Calculated properties

formula & symmetry & theory & hole effective mass (harmonic mean over directions) [m₀] & MgCd3S2Se2–MgCd3S2Te2 mixing energy (Fmm2 endmembers as reference) [meV per atom] \\
\hline
MgCd3S2TeSe & #8 & LDA & 0.263 & 1.057 \\